Simulation summary

MACE-MPA-0 (machine-learned potential) gives Si substituting for As (site 4 of 4) in In6GaP3As4 [R3m] (1 in 16) a substitution energy of 1.27 eV.

DFT-HSE06 gives a Sn substitutional on Sb (SnSb) in BaSrAg2Sb2 [P-3m1, #164] (on 1 of 8 sublattice sites) (remark: doubtful: it includes the strain energy of another functional's geometry) a substitution energy of 1.29 eV.

DFT (LDA) predicts that a P substitutional on C (PC) in Al4CO4 [Cmc21, #36] (on 1 of 6 sublattice sites) (remark: doubtful: it includes the strain energy of another functional's geometry) has a substitution energy of 2.31 eV.

SevenNet-0+D3(BJ) (machine-learned potential) gives a F substitutional on N (FN) in CuBC4N4 [P-43m, #215] (on 1 of 16 sublattice sites) a substitution energy of 0.47 eV.

DFT-PBEsol predicts that a Ta substitutional on Ga (TaGa) in zinc-blende GaAs [F-43m, #216] (on 1 of 16 sublattice sites) has a substitution energy of 2.58 eV.

optPBE-vdW predicts that a Sn substitutional on Ga (SnGa) (site 4 of 6) in Ga6N3As2Sb [Cm, #8] (on 1 of 18 sublattice sites) (remark: doubtful: it includes the strain energy of another functional's geometry) has a substitution energy of 0.29 eV.

DFT (LDA) predicts that Pb substituting for Ti in CaTi2O4 [Cmcm] (1 in 12) (remark: doubtful: it includes the strain energy of another functional's geometry) has a substitution energy of 6.24 eV.

PET-OMat-S (machine-learned potential) predicts that a Mn substitutional on Co (MnCo) in NbIr2Co [P4/mmm, #123] (on 1 of 8 sublattice sites) has a substitution energy of 0.14 eV.